| Crystal | Symmetry | Case | Theory | Remark | Result |
|---|---|---|---|---|---|
| monoclinic Sn₃Ge₂ | Cm | neutral missing tin atom (site 2 of 6), 30 atoms per supercell | DFT-PBEsol | - | mean outward shift of the defect site's first shell of neighbours -0.628 Å; largest shift of a host atom 0.671 Å |
| trigonal Li₃LaPSb | P3m1 | - | DFT-HSE06 | - | computed band gap 0.76 eV |
| L12 MnNi₃(111) slab | Pm3̄m | 6.1 Å thick | DFT-PBE | doubtful: it includes the strain energy of another functional's geometry | surface energy 2.34 J/m² |
| Li₂AgCd | - | thin film exposing the (100) face, around 11 Å thick, {110} surface in the parent cubic setting, substitutional Mg on the outermost Ag sites | DFT-PBE | doubtful | density of states within about 0.2 eV of the Fermi level 0.428 states/eV per atom |
| hexagonal NiFe(112̄0) slab | P6̄m2 | 4.9 Å thick | DFT-PBEsol | - | work function 4.38 eV |
| monoclinic Zn₃Ti₂Ge₃ | C2/m | gallium replacing zinc (next to 6 Ge, 4 Ti and 2 Zn), 1 out of 9 | DFT (LDA) | - | density of states within about 0.4 eV of the Fermi level 0.369 states/eV per atom |
| trigonal Bi₂Te | P3̄m1 | iron replacing bismuth (site 3 of 4), 1 out of 24 | r²SCAN+rVV10 | - | density of states within about 0.4 eV of the Fermi level 0.447 states/eV per atom; spin polarisation near the Fermi level 2.58 %; net spin moment of the cell 2.424 μB; largest spin moment on one atom 3.045 μB |
| LaSO | Cmce | (110) surface, 8.2 Å film | revPBE | doubtful: it includes the strain energy of another functional's geometry | surface energy 0.82 J/m² |